DD-RSH-CAM with spin-orbit coupling gives Ca3SbN (Pm-3m) a computed band gap of 1.07 eV.